Simulation summary

Compound, Case, Theory, Remark, Result
"AlI3* → AlI2* + I* on Cl-precovered, Al-terminated Al3Ti(110) (10.0 Cl/nm²)", 1.4 nm² cell, rev-vdW-DF2, the layer has a lower arrangement that the search missed; the surface itself rearranges; may include a further rebuilding of the surface, "r(Al···I) of the scissile bond in the transition structure 3.86 Å; imaginary frequency of the transition state (magnitude, rigid slab) 23 1/cm; net QTAIM charge on the adsorbate in the transition state 0.51 e; zero-point vibrational energy correction to the forward reaction barrier -0.01 eV"
"dissociation of adsorbed Al(CH3CH(CH2)CH3)2I into adsorbed Al(CH3CH(CH2)CH3)2 and adsorbed I on Al/Cu-terminated η2-CuAl(001), indexed with b < c < a", -, rev-vdW-DF2, -, "r(Al···I) of the scissile bond in the transition structure 4.08 Å; imaginary frequency of the transition state (magnitude, rigid slab) 25 1/cm; net QTAIM charge on the adsorbate in the transition state -0.33 e; zero-point vibrational energy correction to the forward reaction barrier -0.05 eV"
reaction AlI3* → AlI2* + I* on Al-terminated γ-TiAl(110) precovered with 4.4 N(CH3)2 per nm², 1.37 nm² cell, rev-vdW-DF2, "the saddle has no imaginary mode on a rigid slab; the layer rearranges into a higher form than its reference, and a lower one may exist", r(Al···I) of the scissile bond in the transition structure 2.98 Å; net QTAIM charge on the adsorbate in the transition state -0.19 e; zero-point vibrational energy correction to the forward reaction barrier -0.01 eV